Simulation summary

monoclinic HfO$_{2}$ in P2$_{1}$/c, no. 14, (001) facet, d$_{slab}$ = 5.2 Å by r²SCAN → average nearest-neighbour interatomic distance 1.977 Å, film thickness (nucleus to nucleus) 4.453 Å, separation of the closest pair of atoms 1.964 Å
WVS4 in C2/m, two-dimensional structure, 2 monolayers by PBE+D3(BJ) → average nearest-neighbour interatomic distance 2.357 Å, out-of-plane distance between the outermost atoms 8.978 Å, average layer-to-layer distance 5.914 Å
B33 ZrNi in Cmcm, (001) surface, 6.1 Å film by GGA-PBE → average nearest-neighbour interatomic distance 2.581 Å, film thickness (nucleus to nucleus) 3.877 Å, separation of the closest pair of atoms 2.569 Å
rock-salt SiC, (001) facet, d$_{slab}$ = 12.2 Å by GGA-PBE → average nearest-neighbour interatomic distance 2.021 Å, film thickness (nucleus to nucleus) 10.23 Å, separation of the closest pair of atoms 2.011 Å
SnZnO$_{3}$ in C2/m, no. 12, (001) facet, d$_{slab}$ = 12.0 Å by GGA-PBE → average nearest-neighbour interatomic distance 1.969 Å, film thickness (nucleus to nucleus) 10.70 Å, separation of the closest pair of atoms 1.892 Å
CdGeI$_{6}$ in P312, no. 149, free-standing 2D crystal, 3 monolayers by PBE+D3(BJ) → average nearest-neighbour interatomic distance 2.810 Å, out-of-plane distance between the outermost atoms 17.01 Å, average layer-to-layer distance 6.839 Å
BaCo2As2 in I4/mmm, (101) surface, 3.7 Å film by GGA-PBEsol → average nearest-neighbour interatomic distance 2.465 Å, film thickness (nucleus to nucleus) 2.665 Å, separation of the closest pair of atoms 2.261 Å
ScLiTe$_{4}$ in P2$_{1}$/c, no. 14, (001) facet, d$_{slab}$ = 10.4 Å by GGA-PBEsol → average nearest-neighbour interatomic distance 2.794 Å, film thickness (nucleus to nucleus) 8.595 Å, separation of the closest pair of atoms 2.769 Å
CoMnEuAs$_{2}$ in I$\bar{4}$m2, no. 119, (100) facet, d$_{slab}$ = 3.9 Å by GGA-PBEsol (remark: doubtful) → average nearest-neighbour interatomic distance 2.444 Å, film thickness (nucleus to nucleus) 5.046 Å, separation of the closest pair of atoms 2.278 Å
Li2MnCoAs2 in P-4m2, (001) surface, 6.2 Å film by GGA-PBE (remark: doubtful) → average nearest-neighbour interatomic distance 2.520 Å, film thickness (nucleus to nucleus) 3.992 Å, separation of the closest pair of atoms 2.408 Å
WZ InAs, (10$\bar{1}$0) facet, d$_{slab}$ = 11.3 Å by GGA-PBE → average nearest-neighbour interatomic distance 2.646 Å, film thickness (nucleus to nucleus) 9.447 Å, separation of the closest pair of atoms 2.588 Å
ZrGe$_{2}$SiO$_{8}$ in Cmmm, no. 65, (100) facet, d$_{slab}$ = 9.3 Å by r²SCAN → average nearest-neighbour interatomic distance 1.830 Å, film thickness (nucleus to nucleus) 8.600 Å, separation of the closest pair of atoms 1.688 Å
Ga2Al3As5 in R3m, (11-20) surface, 4.1 Å film by GGA-PBE → average nearest-neighbour interatomic distance 2.420 Å, film thickness (nucleus to nucleus) 2.525 Å, separation of the closest pair of atoms 2.414 Å
ZnPtO$_{2}$ in P4/nmm, no. 129, free-standing 2D crystal, 2 monolayers by rev-vdW-DF2 → average nearest-neighbour interatomic distance 2.059 Å, out-of-plane distance between the outermost atoms 9.949 Å, average layer-to-layer distance 6.218 Å
Mo$_{2}$W$_{2}$S$_{5}$Se$_{3}$ in Cm, no. 8, free-standing 2D crystal, 2 monolayers by PBE+D3(BJ) → average nearest-neighbour interatomic distance 2.433 Å, out-of-plane distance between the outermost atoms 9.705 Å, average layer-to-layer distance 6.214 Å
MoTi$_{3}$N$_{2}$ in Imm2, no. 44, (100) facet, d$_{slab}$ = 6.2 Å by DFT-LDA → average nearest-neighbour interatomic distance 1.984 Å, film thickness (nucleus to nucleus) 4.392 Å, separation of the closest pair of atoms 1.940 Å
wurtzite AlP in P6$_{3}$mc, no. 186, (10$\bar{1}$0) facet, d$_{slab}$ = 16.7 Å by GGA-PBEsol → average nearest-neighbour interatomic distance 2.340 Å, film thickness (nucleus to nucleus) 14.91 Å, separation of the closest pair of atoms 2.255 Å
B3N2P in P3m1, (11-20) surface, 5.5 Å film by GGA-PBEsol → average nearest-neighbour interatomic distance 1.512 Å, film thickness (nucleus to nucleus) 5.686 Å, separation of the closest pair of atoms 1.407 Å
TlMo$_{3}$Se$_{3}$ in P6$_{3}$/m, no. 176, (0001) facet, d$_{slab}$ = 6.7 Å by GGA-PBEsol → average nearest-neighbour interatomic distance 2.644 Å, film thickness (nucleus to nucleus) 4.513 Å, separation of the closest pair of atoms 2.458 Å
AlTa in R$\bar{3}$m, no. 166, (11$\bar{2}$0) facet, d$_{slab}$ = 5.8 Å by GGA-PBE → average nearest-neighbour interatomic distance 2.747 Å, film thickness (nucleus to nucleus) 4.160 Å, separation of the closest pair of atoms 2.711 Å
RuRe in R$\bar{3}$m, no. 166, (11$\bar{2}$0) facet, d$_{slab}$ = 6.8 Å by GGA-PBEsol → average nearest-neighbour interatomic distance 2.563 Å, film thickness (nucleus to nucleus) 5.124 Å, separation of the closest pair of atoms 2.520 Å
In2PSb in R3m, (11-20) surface, 6.7 Å film by GGA-PBE → average nearest-neighbour interatomic distance 2.642 Å, film thickness (nucleus to nucleus) 5.276 Å, separation of the closest pair of atoms 2.542 Å
alpha′-InAg$_{3}$ in Pm$\bar{3}$m, no. 221, (111) facet, d$_{slab}$ = 7.3 Å by GGA-PBE → average nearest-neighbour interatomic distance 2.973 Å, film thickness (nucleus to nucleus) 5.287 Å, separation of the closest pair of atoms 2.966 Å
GaSb, (110) facet, d$_{slab}$ = 6.6 Å by GGA-PBE → average nearest-neighbour interatomic distance 2.683 Å, film thickness (nucleus to nucleus) 4.905 Å, separation of the closest pair of atoms 2.670 Å
CoPtGeSi in P4mm, no. 99, (110) facet, d$_{slab}$ = 4.6 Å by GGA-PBEsol → average nearest-neighbour interatomic distance 2.330 Å, film thickness (nucleus to nucleus) 2.576 Å, separation of the closest pair of atoms 2.212 Å
ZrCd2 in I4/mmm, (110) surface, 8.8 Å film by GGA-PBEsol → average nearest-neighbour interatomic distance 2.994 Å, film thickness (nucleus to nucleus) 6.651 Å, separation of the closest pair of atoms 2.973 Å
CdSbSe3 in C2/m, sheet, 1 layer by PBE+D3(BJ) → average nearest-neighbour interatomic distance 2.581 Å, out-of-plane distance between the outermost atoms 3.791 Å, lattice parameter a 6.756 Å
GaInTe$_{5}$ in I$\bar{4}$, no. 82, (100) facet, d$_{slab}$ = 15.9 Å by GGA-PBEsol → average nearest-neighbour interatomic distance 2.699 Å, film thickness (nucleus to nucleus) 14.81 Å, separation of the closest pair of atoms 2.581 Å
NaSbSeTe in R3m, (11-20) surface, 10.6 Å film by GGA-PBEsol → average nearest-neighbour interatomic distance 2.799 Å, film thickness (nucleus to nucleus) 8.575 Å, separation of the closest pair of atoms 2.615 Å
marcasite-type RuAs2 in Pnnm, (100) surface, 10.9 Å film by GGA-PBEsol → average nearest-neighbour interatomic distance 2.394 Å, film thickness (nucleus to nucleus) 9.997 Å, separation of the closest pair of atoms 2.354 Å
ferroelectric LiNbO3 in R3c, (11-20) surface, 10.3 Å film by GGA-PBEsol → average nearest-neighbour interatomic distance 1.877 Å, film thickness (nucleus to nucleus) 9.619 Å, separation of the closest pair of atoms 1.767 Å
WNbO4 in Cmmm, (010) surface, 7.0 Å film by GGA-PBEsol → average nearest-neighbour interatomic distance 1.946 Å, film thickness (nucleus to nucleus) 6.864 Å, separation of the closest pair of atoms 1.887 Å